Calculated properties

At the r2SCAN meta-GGA level, Mg at the bcc Mo Σ9 (221)[1-10] symmetric tilt GB (one solute per 0.89 nm² of GB, occupying the Mo site that is most compressed) (remark: this method missed its lab check) shows a segregation energy relative to a substitutional site in bulk Mo (negative = favorable segregation) of -0.16 eV.